Calculated properties

At the DFT (r2SCAN) level, Zr3Pd2Al in P4/mmm, no. 123 shows a reflectivity at 450 nm of 48 %, a reflectivity at 550 nm of 52 %, a reflectivity at 633 nm of 55 % and a reflectivity at 650 nm of 57 %.
According to DFT (r2SCAN), Sc6O5 in C2/m, no. 12 has a reflectivity at 450 nm of 62 %, a reflectivity at 550 nm of 70 %, a reflectivity at 633 nm of 75 % and a reflectivity at 650 nm of 77 %.
According to DFT (r2SCAN), CaHfNi2 in P4/mmm, no. 123 has a reflectivity at 450 nm of 34 %, a reflectivity at 550 nm of 53 %, a reflectivity at 633 nm of 54 % and a reflectivity at 650 nm of 54 %.
At the DFT (r2SCAN) level, La8RuAl2 in C2/m, no. 12 shows a reflectivity at 450 nm of 62 %, a reflectivity at 550 nm of 61 %, a reflectivity at 633 nm of 61 % and a reflectivity at 650 nm of 61 %.